Zr4AlGa (I422) / HSE06 (remark: doubtful: it includes the strain energy of another functional's geometry) / ΔE_f: -0.45 eV atom⁻¹
AgBr₄H₂Rb (I222, no. 23) / PBEsol+D3 / V/N: 25.7 Å³/atom